Computed values

Formula, Symmetry, Case, Theory, Surface energy σ [J/m²]
LaSBr(0001) surface, R-3m, -, r2SCAN+rVV10, 0.12
Pt2Si, I4/mmm, (213) surface, r2SCAN, 1.52